## VGa$_{2}$O$_{4}$ (space group Imma)
r²SCAN results
maximum spin magnetic moment on a single atom: 2.230 Bohr magnetons

## RbCrSe$_{2}$ (11$\bar{2}$0) (space group P$\bar{3}$m1), film 7.6 angstroms in thickness
mBEEF results
maximum spin magnetic moment on a single atom: 3.307 Bohr magnetons